Computed values

HSE06 run on Sn2CaAs (P4/mmm), fixed CaSn2Sb cell finished: theoretical band-gap energy = 0.00 eV
PBEsol run on Sc2SbSe (P4/mmm) finished: bulk modulus B = 79 GPa
PET-OMat-S (machine-learned potential) run on Mg2Si2P3Sb (C2) (remark: without LO-TO splitting) finished: maximum zone-center phonon frequency (no LO-TO splitting) = 453 cm-1
optB86b-vdW run on Sn4BeSSe4 (R3m), fixed BeZn4SSe4 cell finished: electronic DOS in a window of about ±0.2 eV centered on the Fermi energy = 0.388 states/eV per atom
HSE06 run on ordered Hg0.6Zn0.4Te (I-4m2), [001] axis strained uniaxially by +1.2% finished: theoretical band-gap energy = 0.63 eV
HSEsol+SOC run on CaYB4 (P6/mmm) finished: theoretical band-gap energy = 0.00 eV
HSE06 run on Sc3GaSe3Te3 (Pm) finished: theoretical band-gap energy = 0.94 eV
MACE-MPA-0 (machine-learned potential) run on MgLaGa2 (P4/mmm) finished: single-crystal elastic constant C44 = 38.67 GPa, Poisson's ratio νH in the Hill approximation = 0.244, longitudinal wave velocity of the polycrystalline aggregate = 4.157 km s⁻¹, shear sound speed (polycrystalline) = 2.420 km s⁻¹, Debye temperature from elastic constants = 278.0 K
PBEsol run on B2 CoFe (Pm-3m), -1% biaxial strain in the (111) plane (remark: without LO-TO splitting) finished: maximum zone-center phonon frequency (no LO-TO splitting) = 263 cm-1
r2SCAN run on In3Ir3Zr2HfMg3 (Imm2) (remark: doubtful) finished: orientationally averaged effective hole mass (harmonic average) = 0.545 m_0
r2SCAN run on zirconium germanate (Cmmm), biaxially strained by -0.75% in the (010) plane finished: distance from oxygen to the furthest atom in its first coordination sphere = 2.121 Å, lattice strain perpendicular to the (010) planes = 0.156 %
PBEsol+DMFT run on cobalt(II) telluride (P63/mmc) finished: highest long-lived on-site d-electron moment in the paramagnetic (PM) phase = 0.321 μB, highest instantaneous on-site magnetic moment of the d electrons = 1.402 μB, quasiparticle mass enhancement = 1.613